Simulation summary

When the F-F pair (F_O–F_O) in cubic Y2O3 [Ia-3] (charge +1, spin 1/2, about C1 symmetry, nucleus: Y with 6 O at 2.28 to 2.33 Å, 3.89 Å from the atom with the most spin) is calculated with hybrid DFT (HSE06) (remark: hardly checked against measurements for such a metal; this charge is never the stable one; the orbital term is left out, and may be large; the isotropic part lacks core polarization), the smallest-magnitude principal value of the ⁸⁹Y hyperfine tensor is -17.8 MHz, the intermediate-magnitude principal component of A(⁸⁹Y) is -17.9 MHz and the ⁸⁹Y principal hyperfine coupling constant (largest in magnitude) is -21.2 MHz.